Crystal & Space group & System & Method & Remark & Result \\
\hline
HfO$_{4}$Zr & Pc, monoclinic & Al atom occupying a Zr lattice site paired with an Y atom occupying a Zr lattice site (Al$_{\mathrm{Zr}}$–Y$_{\mathrm{Zr}}$), polar orthorhombic phase, Hf and Zr in alternate (001) planes, charge 0 & r²SCAN & - & Bader charge of one O atom 1.1 Å from the defect center -0.81 e; net Bader charge of one oxygen atom located 1.8 Å from the center of the defect, for the lower-valued of 2 kinds of site there -1.42 e; q$_{Bader}$(O) for one atom 1.8 Å from the defect center (higher of 2 distinct values at this distance) -0.79 e; Bader charge of one O atom 2.6 Å from the defect center -1.33 e; Bader charge of one O atom 2.8 Å from the defect center -1.35 e; average Bader charge of 2 O atoms 2.9 Å from the defect center (lower-valued of 2 types at that distance) -1.43 e \\
excess oxygen atom in a-W$_{2}$N & - & in one cell, at the most stable site, with nearby atoms W 2.09, W 2.16, W 2.22, W 2.25 Å away & r²SCAN & a most stable site has a host atom moved to another place, and a lower one may have been missed; a learned potential made the glass & QTAIM charge on O -1.21 e; estimated oxygen partial volume v_O 1.9 Å^3; largest displacement of any host atom (here N) 2.82 Å \\
monoclinic HfO$_{2}$ & P2$_{1}$/c, monoclinic & C atom occupying an O lattice site paired with a Ta atom occupying a Hf lattice site (C$_{\mathrm{O}}$–Ta$_{\mathrm{Hf}}$), charge -1, on the O site with 4 Hf at 2.14 to 2.25 Å & r²SCAN & - & Bader charge of one O atom 4.3 Å from the defect center -1.30 e; Bader charge of one O atom 4.7 Å from the defect center -1.30 e; Bader charge of one O atom 5.0 Å from the defect center -1.30 e \\
bare Mo(110) surface & - & O atom (bonded to C and Ti, and to 2 Mo of the surface) of intact adsorbed Ti(OiPr)4, coverage 0.65 per nm² & r²SCAN on r²SCAN+rVV10 geometries & - & Q$_{Bader}$ of O (ground state) -1.23 e; Bader charge on O in the core-hole state, including the charge of the hole -0.78 e; Bader electrons gained by the adsorbate upon core-hole creation (overestimates the charge transfer) 0.58 \\